First-principles data

Crystal & Space group & System & Theory & Remark & Calculated E$_g$ [eV] & experimental value \\
\hline
CdSb2PbO6 & R3 & - & hybrid DFT (HSE06) & - & 2.32 & - \\
Ag1 As4 Ba3 Li3 Sr1 & Cm, No. 8 & - & RS-DDH+SOC & - & 1.23 & - \\
Ba1 Ca1 O6 Ru1 Sr1 & I$\bar{4}$, No. 82 & - & hybrid DFT (HSE06) & doubtful & 0.60 & - \\
tetragonal WO3 & P4/ncc & -2% biaxial strain in the (001) plane & DFT (r2SCAN) & - & 1.71 & WO3 (P21/c): band gap 2.8 eV (n-type) \\
As1 Ga4 P3 & Pmm2, No. 25 & - & hybrid DFT (HSE06) & - & 2.07 & GaP0.75As0.25 (alloy, F-43m): band gap 2.12 eV (300 K, indirect, single-crystal epitaxial film, optical measurement) \\
Ca1 O3 & Aea2, No. 41 & +1% (001) biaxial strain & hybrid DFT (HSE06) & - & 4.65 & - \\
Al1 In1 Sc2 & Pmmm, No. 47 & in the MgSc$_2$In lattice & DFT (r2SCAN) & - & 0.00 & - \\
CdPt2Si2 & C2/m & - & DFT (PBEsol) & - & 0.00 & - \\